Relaxed structures from a DFT study of Ag at the (11-23)[1-100] symmetric tilt grain boundary in hcp Ru

They can include metastable forms and reference structures, such as a clean host or a free molecule. Learned potentials proposed many of the starting structures, and made any amorphous part.

A periodic cell (1 Ag and 155 Ru atoms), relaxed in r2SCAN with the first 21 atoms held:
156
Lattice="7.0255 -5.8839 0 7.0255 5.8839 0 0 0 26.038" pbc="T T T"
Ru 4.684 -3.165 0
Ru 9.367 -3.165 0
Ru 7.025 2.719 0
Ru 1.209 0.243 0.578
Ru 5.892 0.243 0.578
Ru 10.576 0.243 0.578
Ru 6.915 -2.147 1.208
Ru 4.573 3.737 1.208
Ru 9.257 3.737 1.208
Ru 6.079 -4.632 1.687
Ru 3.737 1.252 1.687
Ru 8.42 1.252 1.687
Ru 7.972 -4.632 24.351
Ru 5.631 1.252 24.351
Ru 10.314 1.252 24.351
Ru 7.135 -2.147 24.83
Ru 4.794 3.737 24.83
Ru 9.478 3.737 24.83
Ru 3.475 0.243 25.46
Ru 8.159 0.243 25.46
Ru 12.842 0.243 25.46
Ru 4.518 -1.292 2.033
Ru 9.198 -1.288 2.031
Ru 6.859 4.591 2.031
Ru 8.402 -3.758 2.554
Ru 6.058 2.126 2.558
Ru 10.743 2.129 2.555
Ru 2.168 -0.333 3.078
Ru 6.852 -0.328 3.078
Ru 11.533 -0.329 3.077
Ru 6.06 -2.785 3.593
Ru 3.721 3.093 3.595
Ru 8.406 3.1 3.591
Ru 6.859 -5.276 4.074
Ru 4.519 0.606 4.08
Ru 9.203 0.599 4.076
Ru 3.726 -1.874 4.54
Ru 8.408 -1.875 4.539
Ru 6.068 4.008 4.535
Ru 2.165 1.544 5.022
Ru 6.847 1.543 5.029
Ru 11.527 1.544 5.026
Ru 1.388 -0.924 5.523
Ru 6.071 -0.931 5.531
Ru 10.754 -0.925 5.527
Ru 6.848 -3.402 6.009
Ru 4.518 2.478 6.011
Ru 9.193 2.489 6.026
Ru 3.72 -0.001 6.512
Ru 8.409 0 6.504
Ru 13.085 0.002 6.498
Ru 4.517 -2.486 7
Ru 9.197 -2.487 6.995
Ru 6.856 3.407 6.997
Ru 1.373 0.954 7.438
Ru 6.07 0.924 7.484
Ru 10.755 0.919 7.493
Ru 2.159 -1.567 7.96
Ru 6.832 -1.537 7.988
Ru 11.547 -1.533 7.983
Ru 3.743 1.908 8.438
Ru 6.074 -4.024 8.486
Ru 8.41 1.865 8.485
Ru 4.544 -0.631 8.935
Ru 9.202 -0.611 8.946
Ru 6.83 5.248 8.923
Ru 3.717 -3.106 9.418
Ru 8.392 -3.054 9.396
Ru 6.058 2.777 9.429
Ru 6.847 0.333 9.936
Ru 11.532 0.326 9.941
Ag 2.174 0.313 9.951
Ru 6.07 -2.136 10.456
Ru 10.735 -2.137 10.465
Ru 8.399 3.704 10.508
Ru 6.83 -4.605 11.02
Ru 4.555 1.303 11.009
Ru 9.191 1.275 10.992
Ru 8.418 -1.26 11.342
Ru 6.069 4.631 11.333
Ru 3.779 -1.33 11.368
Ru 4.599 -3.74 11.824
Ru 6.895 2.136 11.82
Ru 9.262 -3.712 11.864
Ru 10.582 -0.244 12.439
Ru 1.187 -0.252 12.486
Ru 5.886 -0.257 12.459
Ru 6.998 -2.726 13.014
Ru 4.693 3.163 13.035
Ru 9.367 3.162 13.037
Ru 3.461 -0.251 13.599
Ru 8.162 -0.252 13.603
Ru 12.827 -0.257 13.619
Ru 4.781 -3.748 14.242
Ru 9.486 -3.731 14.236
Ru 7.13 2.139 14.232
Ru 5.62 -1.259 14.715
Ru 10.318 -1.248 14.713
Ru 7.962 4.627 14.724
Ru 7.188 -4.596 15.062
Ru 4.84 1.287 15.056
Ru 9.526 1.29 15.062
Ru 3.303 -2.13 15.59
Ru 7.987 -2.13 15.578
Ru 5.647 3.749 15.591
Ru 2.512 0.33 16.11
Ru 7.196 0.326 16.105
Ru 11.883 0.327 16.114
Ru 5.644 -3.102 16.62
Ru 10.325 -3.098 16.625
Ru 7.985 2.781 16.625
Ru 4.844 -0.611 17.106
Ru 9.527 -0.612 17.105
Ru 7.187 5.271 17.108
Ru 7.981 -4.015 17.566
Ru 5.638 1.87 17.567
Ru 10.322 1.87 17.567
Ru 2.518 -1.546 18.06
Ru 7.201 -1.546 18.059
Ru 11.885 -1.546 18.062
Ru 3.293 0.924 18.555
Ru 7.975 0.921 18.556
Ru 12.66 0.924 18.557
Ru 4.851 -2.483 19.044
Ru 9.534 -2.482 19.045
Ru 7.193 3.4 19.045
Ru 0.958 -0.002 19.535
Ru 5.643 -0.003 19.534
Ru 10.326 -0.002 19.535
Ru 7.194 -3.407 20.024
Ru 4.852 2.476 20.024
Ru 9.535 2.476 20.023
Ru 3.294 -0.929 20.514
Ru 7.977 -0.929 20.512
Ru 12.661 -0.928 20.514
Ru 2.52 1.541 21.009
Ru 7.203 1.541 21.01
Ru 11.887 1.542 21.009
Ru 5.641 -1.874 21.501
Ru 10.325 -1.875 21.502
Ru 7.983 4.01 21.502
Ru 7.19 -5.277 21.963
Ru 4.848 0.607 21.962
Ru 9.531 0.606 21.963
Ru 7.989 -2.787 22.445
Ru 5.647 3.098 22.445
Ru 10.331 3.098 22.445
Ru 2.517 -0.333 22.959
Ru 7.202 -0.333 22.96
Ru 11.885 -0.333 22.96
Ru 5.651 -3.758 23.482
Ru 3.309 2.126 23.482
Ru 7.993 2.126 23.482
Ru 4.85 -1.293 24.009
Ru 9.535 -1.293 24.009
Ru 7.192 4.591 24.01

A periodic cell (1 Ag and 155 Ru atoms), relaxed in r2SCAN with the first 21 atoms held:
156
Lattice="7.0255 -5.8839 0 7.0255 5.8839 0 0 0 26.038" pbc="T T T"
Ru 4.684 -3.165 0
Ru 9.367 -3.165 0
Ru 7.025 2.719 0
Ru 1.209 0.243 0.578
Ru 5.892 0.243 0.578
Ru 10.576 0.243 0.578
Ru 6.915 -2.147 1.208
Ru 4.573 3.737 1.208
Ru 9.257 3.737 1.208
Ru 6.079 -4.632 1.687
Ru 3.737 1.252 1.687
Ru 8.42 1.252 1.687
Ru 7.972 -4.632 24.351
Ru 5.631 1.252 24.351
Ru 10.314 1.252 24.351
Ru 7.135 -2.147 24.83
Ru 4.794 3.737 24.83
Ru 9.478 3.737 24.83
Ru 3.475 0.243 25.46
Ru 8.159 0.243 25.46
Ru 12.842 0.243 25.46
Ru 4.518 -1.293 2.035
Ru 9.2 -1.292 2.028
Ru 6.855 4.596 2.031
Ru 8.4 -3.757 2.556
Ru 6.06 2.132 2.557
Ru 10.74 2.131 2.556
Ru 2.163 -0.33 3.077
Ru 6.848 -0.335 3.081
Ru 11.535 -0.329 3.079
Ru 6.059 -2.788 3.598
Ru 3.721 3.099 3.594
Ru 8.4 3.087 3.595
Ru 6.858 -5.275 4.077
Ru 4.515 0.607 4.074
Ru 9.201 0.608 4.079
Ru 3.722 -1.874 4.535
Ru 8.404 -1.873 4.529
Ru 6.069 4.011 4.536
Ru 2.16 1.546 5.024
Ru 6.844 1.543 5.035
Ru 11.528 1.54 5.035
Ru 1.388 -0.917 5.537
Ru 6.062 -0.927 5.518
Ru 10.758 -0.924 5.522
Ru 6.854 -3.406 6.023
Ru 4.511 2.483 6.012
Ru 9.192 2.479 6.016
Ru 3.715 0 6.511
Ru 8.401 -0.008 6.51
Ru 13.084 -0.007 6.512
Ru 9.206 -2.449 6.946
Ru 4.505 -2.478 6.995
Ru 6.849 3.401 7.004
Ru 1.387 0.892 7.456
Ru 6.045 0.937 7.487
Ru 10.767 0.938 7.495
Ru 6.817 -1.502 7.944
Ru 11.518 -1.55 7.992
Ru 2.153 -1.549 7.996
Ru 6.025 -4.03 8.469
Ru 3.75 1.849 8.462
Ru 8.401 1.873 8.481
Ru 4.516 -0.615 8.945
Ru 9.201 -0.562 8.921
Ru 6.859 5.277 8.946
Ru 3.712 -3.1 9.429
Ag 8.379 -3.116 9.414
Ru 6.058 2.781 9.425
Ru 6.847 0.321 9.94
Ru 11.52 0.322 9.938
Ru 2.174 0.275 9.989
Ru 6.02 -2.129 10.479
Ru 10.755 -2.137 10.485
Ru 8.395 3.741 10.469
Ru 4.514 1.29 10.985
Ru 9.191 1.276 10.996
Ru 6.804 -4.659 11.061
Ru 3.744 -1.259 11.345
Ru 6.037 4.619 11.335
Ru 8.395 -1.267 11.369
Ru 4.554 -3.745 11.823
Ru 6.911 2.141 11.814
Ru 9.25 -3.737 11.869
Ru 1.213 -0.271 12.44
Ru 10.59 -0.264 12.43
Ru 5.888 -0.239 12.454
Ru 6.993 -2.714 13.024
Ru 9.363 3.137 13.029
Ru 4.711 3.142 13.05
Ru 3.466 -0.271 13.625
Ru 8.173 -0.242 13.598
Ru 12.852 -0.247 13.603
Ru 9.495 -3.75 14.23
Ru 4.795 -3.745 14.236
Ru 7.136 2.139 14.236
Ru 5.633 -1.258 14.719
Ru 10.324 -1.256 14.71
Ru 7.982 4.627 14.716
Ru 7.196 -4.596 15.058
Ru 4.853 1.277 15.062
Ru 9.535 1.287 15.069
Ru 3.315 -2.134 15.587
Ru 8.004 -2.134 15.576
Ru 5.655 3.748 15.59
Ru 2.52 0.325 16.113
Ru 7.205 0.326 16.108
Ru 11.892 0.328 16.106
Ru 5.653 -3.102 16.622
Ru 10.335 -3.1 16.626
Ru 7.992 2.781 16.622
Ru 4.851 -0.611 17.108
Ru 9.538 -0.614 17.101
Ru 7.194 5.272 17.105
Ru 7.988 -4.012 17.566
Ru 5.646 1.871 17.568
Ru 10.331 1.869 17.57
Ru 2.524 -1.546 18.06
Ru 7.209 -1.546 18.057
Ru 11.892 -1.545 18.061
Ru 3.298 0.924 18.556
Ru 7.984 0.923 18.552
Ru 12.667 0.922 18.554
Ru 4.858 -2.482 19.046
Ru 9.54 -2.482 19.044
Ru 7.199 3.401 19.045
Ru 0.965 -0.002 19.534
Ru 5.649 -0.002 19.535
Ru 10.332 -0.002 19.534
Ru 7.199 -3.408 20.023
Ru 4.857 2.477 20.023
Ru 9.54 2.476 20.023
Ru 3.299 -0.928 20.514
Ru 7.982 -0.93 20.513
Ru 12.666 -0.928 20.513
Ru 2.524 1.541 21.009
Ru 7.207 1.541 21.008
Ru 11.891 1.541 21.009
Ru 5.645 -1.875 21.501
Ru 10.329 -1.874 21.502
Ru 7.987 4.009 21.501
Ru 7.193 -5.276 21.962
Ru 4.851 0.607 21.962
Ru 9.534 0.607 21.962
Ru 7.992 -2.786 22.445
Ru 5.65 3.098 22.445
Ru 10.334 3.098 22.445
Ru 2.519 -0.333 22.96
Ru 7.203 -0.333 22.959
Ru 11.887 -0.332 22.96
Ru 5.652 -3.757 23.481
Ru 3.31 2.126 23.482
Ru 7.994 2.127 23.481
Ru 4.852 -1.292 24.01
Ru 9.535 -1.293 24.009
Ru 7.194 4.592 24.01

A slab (1 Ag and 155 Ru atoms, net moment 0.7 μB), relaxed in r2SCAN with the first 21 atoms held:
156
Lattice="7.0255 -5.8839 0 7.0255 5.8839 0 0 0 37.92" pbc="T T F"
Ru 7.97 -4.627 17.519
Ru 5.629 1.257 17.519
Ru 10.313 1.257 17.519
Ru 7.13 -2.144 17.993
Ru 4.789 3.74 17.993
Ru 9.473 3.74 17.993
Ru 3.472 0.247 18.628
Ru 8.156 0.247 18.628
Ru 12.84 0.247 18.628
Ru 4.683 -3.158 19.201
Ru 9.366 -3.158 19.201
Ru 7.024 2.726 19.201
Ru 1.205 0.25 19.782
Ru 5.889 0.25 19.782
Ru 10.573 0.25 19.782
Ru 6.915 -2.14 20.409
Ru 4.573 3.744 20.409
Ru 9.257 3.744 20.409
Ru 6.074 -4.626 20.891
Ru 3.732 1.258 20.891
Ru 8.415 1.258 20.891
Ag 7.17 -2.868 6.135
Ru 4.871 3.126 6.48
Ru 9.539 3.144 6.491
Ru 3.279 -0.316 6.933
Ru 7.986 -0.263 6.946
Ru 12.632 -0.279 6.967
Ru 4.809 -3.73 7.374
Ru 9.606 -3.695 7.396
Ru 7.21 2.194 7.369
Ru 5.617 -1.182 7.821
Ru 10.299 -1.211 7.793
Ru 7.945 4.665 7.776
Ru 7.233 -4.642 8.267
Ru 4.857 1.278 8.26
Ru 9.571 1.271 8.262
Ru 3.309 -2.15 8.799
Ru 7.97 -2.128 8.762
Ru 5.654 3.725 8.783
Ru 2.503 0.324 9.251
Ru 7.188 0.325 9.255
Ru 11.859 0.324 9.278
Ru 5.639 -3.074 9.725
Ru 10.323 -3.074 9.75
Ru 7.976 2.816 9.75
Ru 9.537 -0.61 10.246
Ru 7.211 5.297 10.229
Ru 4.862 -0.603 10.251
Ru 7.973 -4.006 10.732
Ru 5.631 1.874 10.746
Ru 10.31 1.863 10.744
Ru 2.514 -1.542 11.232
Ru 7.195 -1.545 11.219
Ru 11.88 -1.543 11.235
Ru 3.297 0.928 11.708
Ru 7.979 0.929 11.703
Ru 12.667 0.928 11.706
Ru 4.856 -2.478 12.193
Ru 9.539 -2.477 12.199
Ru 7.195 3.404 12.198
Ru 0.954 0.017 12.696
Ru 5.641 0.003 12.689
Ru 10.324 0.012 12.7
Ru 7.192 -3.397 13.184
Ru 4.852 2.486 13.192
Ru 9.532 2.485 13.188
Ru 3.295 -0.926 13.671
Ru 7.978 -0.924 13.671
Ru 12.661 -0.921 13.673
Ru 2.521 1.545 14.163
Ru 7.203 1.548 14.166
Ru 11.886 1.546 14.163
Ru 5.639 -1.874 14.657
Ru 10.321 -1.873 14.661
Ru 7.981 4.015 14.661
Ru 7.189 -5.275 15.124
Ru 4.847 0.611 15.126
Ru 9.53 0.611 15.128
Ru 7.988 -2.778 15.606
Ru 5.646 3.103 15.608
Ru 10.329 3.105 15.606
Ru 2.514 -0.326 16.123
Ru 7.196 -0.326 16.121
Ru 11.88 -0.327 16.123
Ru 5.647 -3.752 16.641
Ru 3.306 2.131 16.641
Ru 7.99 2.131 16.642
Ru 4.848 -1.286 17.17
Ru 9.532 -1.286 17.171
Ru 7.19 4.598 17.17
Ru 4.514 -1.284 21.235
Ru 9.197 -1.283 21.236
Ru 6.856 4.6 21.235
Ru 8.397 -3.751 21.764
Ru 6.054 2.133 21.764
Ru 10.738 2.133 21.764
Ru 2.165 -0.325 22.285
Ru 6.849 -0.325 22.285
Ru 11.533 -0.325 22.285
Ru 6.06 -2.779 22.797
Ru 3.718 3.105 22.797
Ru 8.402 3.105 22.797
Ru 6.857 -5.274 23.283
Ru 4.515 0.61 23.284
Ru 9.198 0.61 23.284
Ru 3.724 -1.869 23.748
Ru 8.408 -1.869 23.748
Ru 6.066 4.015 23.748
Ru 2.16 1.55 24.238
Ru 6.844 1.55 24.238
Ru 11.527 1.55 24.238
Ru 1.384 -0.917 24.731
Ru 6.068 -0.917 24.731
Ru 10.752 -0.917 24.731
Ru 6.853 -3.392 25.218
Ru 4.511 2.492 25.218
Ru 9.195 2.492 25.218
Ru 3.724 0.007 25.717
Ru 8.407 0.007 25.717
Ru 13.091 0.007 25.717
Ru 4.51 -2.477 26.213
Ru 9.194 -2.477 26.213
Ru 6.852 3.407 26.213
Ru 1.381 0.932 26.687
Ru 6.065 0.932 26.687
Ru 10.748 0.932 26.687
Ru 2.16 -1.534 27.176
Ru 6.843 -1.534 27.176
Ru 11.527 -1.534 27.176
Ru 6.079 -4.006 27.674
Ru 3.737 1.878 27.674
Ru 8.421 1.878 27.674
Ru 4.506 -0.596 28.173
Ru 9.189 -0.596 28.173
Ru 6.848 5.287 28.173
Ru 3.713 -3.075 28.661
Ru 8.397 -3.075 28.661
Ru 6.055 2.809 28.661
Ru 2.178 0.325 29.123
Ru 6.861 0.325 29.123
Ru 11.545 0.325 29.123
Ru 6.091 -2.137 29.664
Ru 10.775 -2.137 29.664
Ru 8.433 3.747 29.664
Ru 6.817 -4.616 30.136
Ru 4.475 1.268 30.136
Ru 9.158 1.268 30.136
Ru 3.74 -1.195 30.556
Ru 8.424 -1.195 30.556
Ru 6.082 4.689 30.556
Ru 4.489 -3.706 30.973
Ru 9.173 -3.706 30.973
Ru 6.831 2.178 30.973
Ru 1.385 -0.274 31.426
Ru 6.068 -0.274 31.426
Ru 10.752 -0.274 31.426

A slab (1 Ag and 156 Ru atoms, net moment 2 μB), relaxed in r2SCAN with the first 21 atoms held:
157
Lattice="7.0255 -5.8839 0 7.0255 5.8839 0 0 0 37.92" pbc="T T F"
Ru 7.97 -4.627 17.519
Ru 5.629 1.257 17.519
Ru 10.313 1.257 17.519
Ru 7.13 -2.144 17.993
Ru 4.789 3.74 17.993
Ru 9.473 3.74 17.993
Ru 3.472 0.247 18.628
Ru 8.156 0.247 18.628
Ru 12.84 0.247 18.628
Ru 4.683 -3.158 19.201
Ru 9.366 -3.158 19.201
Ru 7.024 2.726 19.201
Ru 1.205 0.25 19.782
Ru 5.889 0.25 19.782
Ru 10.573 0.25 19.782
Ru 6.915 -2.14 20.409
Ru 4.573 3.744 20.409
Ru 9.257 3.744 20.409
Ru 6.074 -4.626 20.891
Ru 3.732 1.258 20.891
Ru 8.415 1.258 20.891
Ag 0.972 0.561 5.659
Ru 7.21 -2.73 6.483
Ru 4.854 3.132 6.488
Ru 9.541 3.129 6.484
Ru 3.3 -0.305 6.942
Ru 7.963 -0.309 6.937
Ru 12.625 -0.309 6.927
Ru 9.555 -3.659 7.334
Ru 4.872 -3.671 7.353
Ru 7.21 2.191 7.364
Ru 5.603 -1.205 7.782
Ru 10.289 -1.211 7.783
Ru 7.941 4.649 7.782
Ru 7.198 -4.602 8.283
Ru 4.88 1.266 8.252
Ru 9.56 1.27 8.251
Ru 3.309 -2.161 8.784
Ru 7.992 -2.16 8.791
Ru 5.649 3.731 8.79
Ru 2.503 0.329 9.251
Ru 7.186 0.327 9.253
Ru 11.866 0.337 9.254
Ru 5.631 -3.074 9.744
Ru 7.974 2.81 9.743
Ru 10.325 -3.076 9.751
Ru 4.865 -0.603 10.241
Ru 9.548 -0.609 10.242
Ru 7.21 5.283 10.244
Ru 7.977 -4.017 10.746
Ru 5.631 1.872 10.745
Ru 10.313 1.868 10.744
Ru 2.511 -1.543 11.224
Ru 7.195 -1.546 11.23
Ru 11.878 -1.543 11.227
Ru 3.297 0.929 11.698
Ru 7.983 0.926 11.704
Ru 12.664 0.929 11.7
Ru 4.856 -2.473 12.2
Ru 9.539 -2.473 12.2
Ru 7.198 3.407 12.199
Ru 0.956 0.011 12.699
Ru 5.64 0.013 12.697
Ru 10.324 0.015 12.699
Ru 7.192 -3.4 13.188
Ru 4.85 2.484 13.187
Ru 9.534 2.483 13.187
Ru 3.294 -0.926 13.67
Ru 7.978 -0.925 13.672
Ru 12.662 -0.926 13.671
Ru 2.52 1.545 14.162
Ru 7.203 1.545 14.163
Ru 11.888 1.546 14.162
Ru 5.639 -1.873 14.659
Ru 10.323 -1.874 14.659
Ru 7.98 4.011 14.658
Ru 7.189 -5.272 15.128
Ru 4.847 0.611 15.127
Ru 9.531 0.612 15.128
Ru 7.988 -2.779 15.607
Ru 5.646 3.104 15.607
Ru 10.33 3.105 15.607
Ru 2.513 -0.327 16.122
Ru 7.197 -0.327 16.122
Ru 11.88 -0.327 16.122
Ru 5.647 -3.752 16.642
Ru 3.306 2.131 16.641
Ru 7.989 2.131 16.642
Ru 4.848 -1.286 17.17
Ru 9.531 -1.286 17.17
Ru 7.19 4.598 17.171
Ru 4.514 -1.284 21.236
Ru 9.197 -1.284 21.236
Ru 6.855 4.6 21.236
Ru 8.397 -3.751 21.764
Ru 6.054 2.133 21.764
Ru 10.738 2.133 21.764
Ru 2.165 -0.325 22.285
Ru 6.849 -0.325 22.285
Ru 11.533 -0.325 22.285
Ru 6.061 -2.779 22.797
Ru 3.719 3.105 22.797
Ru 8.402 3.105 22.797
Ru 6.857 -5.274 23.284
Ru 4.515 0.61 23.284
Ru 9.198 0.61 23.284
Ru 3.724 -1.869 23.748
Ru 8.408 -1.869 23.748
Ru 6.066 4.015 23.748
Ru 2.16 1.55 24.238
Ru 6.844 1.55 24.238
Ru 11.527 1.55 24.238
Ru 1.384 -0.917 24.731
Ru 6.068 -0.917 24.731
Ru 10.752 -0.917 24.731
Ru 6.853 -3.392 25.218
Ru 4.511 2.492 25.218
Ru 9.195 2.492 25.218
Ru 3.724 0.007 25.717
Ru 8.407 0.007 25.717
Ru 13.091 0.007 25.717
Ru 4.51 -2.477 26.213
Ru 9.194 -2.477 26.213
Ru 6.852 3.407 26.213
Ru 1.381 0.932 26.687
Ru 6.065 0.932 26.687
Ru 10.748 0.932 26.687
Ru 2.16 -1.534 27.176
Ru 6.843 -1.534 27.176
Ru 11.527 -1.534 27.176
Ru 6.079 -4.006 27.674
Ru 3.737 1.878 27.674
Ru 8.421 1.878 27.674
Ru 4.506 -0.597 28.173
Ru 9.189 -0.597 28.173
Ru 6.848 5.287 28.173
Ru 3.713 -3.075 28.661
Ru 8.397 -3.075 28.661
Ru 6.055 2.809 28.661
Ru 2.178 0.325 29.123
Ru 6.861 0.325 29.123
Ru 11.545 0.325 29.123
Ru 6.091 -2.137 29.664
Ru 10.775 -2.137 29.664
Ru 8.433 3.747 29.664
Ru 6.817 -4.616 30.136
Ru 4.475 1.268 30.136
Ru 9.158 1.268 30.136
Ru 3.74 -1.195 30.556
Ru 8.424 -1.195 30.556
Ru 6.082 4.689 30.556
Ru 4.489 -3.706 30.973
Ru 9.173 -3.706 30.973
Ru 6.831 2.178 30.973
Ru 1.385 -0.274 31.426
Ru 6.068 -0.274 31.426
Ru 10.752 -0.274 31.426

A slab (1 Ag and 155 Ru atoms, net moment 1.1 μB), relaxed in r2SCAN with the first 21 atoms held:
156
Lattice="7.0255 -5.8839 0 7.0255 5.8839 0 0 0 37.92" pbc="T T F"
Ru 7.97 -4.627 17.519
Ru 5.629 1.257 17.519
Ru 10.313 1.257 17.519
Ru 7.13 -2.144 17.993
Ru 4.789 3.74 17.993
Ru 9.473 3.74 17.993
Ru 3.472 0.247 18.628
Ru 8.156 0.247 18.628
Ru 12.84 0.247 18.628
Ru 4.683 -3.158 19.201
Ru 9.366 -3.158 19.201
Ru 7.024 2.726 19.201
Ru 1.205 0.25 19.782
Ru 5.889 0.25 19.782
Ru 10.573 0.25 19.782
Ru 6.915 -2.14 20.409
Ru 4.573 3.744 20.409
Ru 9.257 3.744 20.409
Ru 6.074 -4.626 20.891
Ru 3.732 1.258 20.891
Ru 8.415 1.258 20.891
Ru 4.868 3.129 6.484
Ru 9.542 3.144 6.494
Ru 3.28 -0.319 6.939
Ru 7.996 -0.283 6.961
Ru 12.63 -0.281 6.983
Ru 4.821 -3.73 7.375
Ru 9.594 -3.691 7.412
Ru 7.209 2.197 7.374
Ru 10.302 -1.217 7.801
Ru 7.945 4.674 7.774
Ru 5.622 -1.199 7.851
Ru 7.231 -4.62 8.254
Ru 4.856 1.276 8.253
Ru 9.57 1.264 8.257
Ru 7.951 -2.141 8.738
Ru 3.308 -2.148 8.799
Ru 5.652 3.725 8.788
Ru 2.501 0.321 9.254
Ru 7.19 0.327 9.259
Ru 11.86 0.329 9.288
Ru 5.641 -3.079 9.724
Ru 10.323 -3.083 9.75
Ru 7.977 2.816 9.75
Ru 4.867 -0.602 10.244
Ru 9.534 -0.61 10.249
Ru 7.209 5.299 10.227
Ru 7.975 -4.007 10.729
Ru 5.63 1.878 10.746
Ru 10.308 1.862 10.745
Ru 2.515 -1.544 11.232
Ru 7.196 -1.543 11.218
Ru 11.878 -1.542 11.236
Ru 3.297 0.928 11.71
Ru 7.978 0.931 11.703
Ru 12.667 0.926 11.712
Ru 4.855 -2.479 12.195
Ru 9.538 -2.476 12.199
Ru 7.195 3.406 12.196
Ru 0.954 0.017 12.695
Ru 5.641 0 12.689
Ru 10.324 0.01 12.699
Ru 7.193 -3.396 13.183
Ru 4.853 2.484 13.19
Ru 9.531 2.485 13.189
Ru 3.294 -0.927 13.672
Ru 7.978 -0.924 13.672
Ru 12.661 -0.921 13.674
Ru 2.521 1.545 14.163
Ru 7.203 1.548 14.165
Ru 11.886 1.546 14.165
Ru 5.639 -1.875 14.656
Ru 10.322 -1.873 14.661
Ru 7.981 4.015 14.66
Ru 7.189 -5.275 15.124
Ru 4.848 0.611 15.126
Ru 9.53 0.611 15.128
Ru 7.988 -2.779 15.606
Ru 5.646 3.102 15.608
Ru 10.329 3.106 15.606
Ru 2.514 -0.325 16.123
Ru 7.196 -0.326 16.121
Ru 11.88 -0.327 16.122
Ru 5.647 -3.752 16.643
Ru 3.306 2.131 16.64
Ru 7.99 2.132 16.643
Ru 4.848 -1.286 17.17
Ru 9.532 -1.286 17.171
Ru 7.19 4.598 17.17
Ru 4.513 -1.283 21.235
Ru 9.197 -1.284 21.236
Ru 6.856 4.599 21.235
Ru 8.397 -3.751 21.765
Ru 6.054 2.132 21.765
Ru 10.738 2.133 21.764
Ru 2.165 -0.324 22.285
Ru 6.849 -0.325 22.285
Ru 11.533 -0.325 22.285
Ru 6.06 -2.778 22.797
Ru 3.718 3.105 22.798
Ru 8.403 3.106 22.797
Ru 6.857 -5.274 23.284
Ru 4.515 0.611 23.283
Ru 9.199 0.61 23.284
Ru 3.725 -1.869 23.748
Ru 8.408 -1.869 23.747
Ru 6.065 4.015 23.747
Ru 2.159 1.55 24.24
Ru 11.528 1.55 24.238
Ru 6.844 1.551 24.237
Ru 1.384 -0.918 24.732
Ru 6.068 -0.917 24.731
Ru 10.751 -0.917 24.731
Ru 6.853 -3.393 25.216
Ru 4.511 2.493 25.219
Ru 9.195 2.494 25.217
Ru 3.723 0.009 25.716
Ru 8.407 0.01 25.716
Ru 13.091 0.006 25.717
Ru 4.508 -2.476 26.213
Ru 9.192 -2.476 26.216
Ru 6.853 3.405 26.21
Ru 1.381 0.934 26.693
Ru 6.065 0.93 26.686
Ru 10.748 0.933 26.689
Ru 2.158 -1.536 27.178
Ru 6.847 -1.537 27.175
Ru 11.527 -1.533 27.176
Ru 6.08 -4.003 27.672
Ru 3.735 1.879 27.675
Ru 8.418 1.872 27.674
Ru 4.502 -0.595 28.172
Ru 9.196 -0.597 28.164
Ru 6.845 5.289 28.173
Ru 3.711 -3.066 28.661
Ru 8.4 -3.073 28.664
Ru 6.057 2.809 28.663
Ru 2.179 0.321 29.13
Ru 6.862 0.321 29.123
Ru 11.544 0.329 29.124
Ru 6.069 -2.123 29.637
Ru 10.777 -2.138 29.668
Ru 8.431 3.749 29.669
Ru 6.812 -4.638 30.134
Ru 4.473 1.276 30.134
Ru 9.159 1.27 30.134
Ru 3.74 -1.188 30.563
Ru 8.423 -1.175 30.583
Ru 6.079 4.673 30.552
Ru 4.468 -3.712 30.989
Ru 9.195 -3.708 30.974
Ru 6.831 2.171 30.98
Ru 1.388 -0.271 31.433
Ru 10.75 -0.268 31.429
Ru 6.081 -0.248 31.434
Ag 6.866 -2.843 32.258
